First-principles data

formula	symmetry	system	functional	remark	result
majindeite (Mg2Mo3O8)	-	lithium-on-magnesium substitution (Li_Mg), Wyckoff position 2b at (1/3, 2/3, 0)	r²SCAN with HSE06 band edges	further charges may be stable	(0/-) charge transition level above the VBM 1.06 eV; (0/-) charge transition level below the CBM 1.92 eV
alpha-Al2O3	-	lanthanum-on-aluminum substitution (La_Al)	HSE06	shallow levels aren't counted	maximum stable charge 2 e; minimum stable charge 0 e
NaLiCO3	P1	(010) surface, ending in Na over O, from the bulk band edges	HSE06	-	valence band maximum below the vacuum level 5.87 eV
orthorhombic HgMg3Se4	Pmn21	(110) surface, top layer HgSe, then MgSe, from the bulk band edges	HSE06	-	electron affinity 4.08 eV
C49 Ge2Hf	-	dilute solid solution of gallium	r²SCAN	it replaces Ge; with a chemical potential of -0.06 eV for the replaced atom	enthalpy of solution from the pure element -0.42 eV
hexagonal Al5Co2	P63/mmc	dilute solid solution of copper	r²SCAN	it replaces Co	E_sol at the solubility limit 0.29 eV; change in volume on solute incorporation 3.4 Å³ per solute atom
tetragonal CaGa2Se4	I422	selenium interstitial (Se_i), defect formation energy minimized over growth conditions	r²SCAN+rVV10 with HSE06 band edges	-	formation energy at the VBM for charge state +2 -1.52 eV; formation energy at the VBM for charge state +1 -0.22 eV; formation energy at the VBM for charge state 0 1.73 eV; formation energy at the VBM for charge state -1 3.78 eV; formation energy at the VBM for charge state -2 6.26 eV
rhombohedral AlLaO3	R-3c	interstitial magnesium (Mg_i) diffusion, rhombohedral, q=+2	r²SCAN	2 of the search's elastic bands or relaxations gave no result, which could hide a lower path	Em (3D) 0.70 eV
cubic Ag3Se4Ti	P-43m	(111) surface, top layer 3 Ag, then Se	r²SCAN+rVV10	-	vacuum work function 6.07 eV
SrY2O4	Cmcm	interstitial Sr, in the growth that favours it most	r²SCAN with HSE06 band edges	further charges may be stable	formation energy at the VBM for charge state +2 -2.88 eV; formation energy at the VBM for charge state +1 1.70 eV; formation energy at the VBM for charge state 0 6.37 eV
wurtzite AlN	P63mc	Zn on Al's site	DD-RSH-CAM	further charges may be stable	emission FWHM at 300 K for electron capture in charge state 0 0.63 eV
monoclinic Ba2O13Zr6	C2/m	(010) surface, top layer Ba2O13Zr6, then Ba2O13Zr6	r²SCAN	-	surface energy σ 1.04 J/m^2
Fe2(SeO3)3	P63/m	(10-10) surface, ending in O over Se and 2 O	r²SCAN+U	-	site-projected magnetic moment of the outermost Fe atoms 3.81 Bohr magnetons
triclinic CoC8O4F4·4H2O	P-1	(1-10) surface, top layer H, then OH, a half-occupied layer of O, H and F, from the bulk band edges	r²SCAN+U+rVV10	-	electron affinity 3.21 eV
monoclinic O4WZn	-	niobium-on-tungsten substitution (Nb_W)	r²SCAN with HSE06 band edges	further charges may be stable	emission FWHM at 300 K for electron capture in charge state 0 0.63 eV
α-La2S3	-	(201) surface, top layer La (out of LaS), then a half-occupied layer of S, S (out of LaS), S, La (out of LaS), S, a half-occupied layer of S, S (out of LaS) and 4 La, from the bulk band edges	r²SCAN+rVV10	-	electron affinity 3.94 eV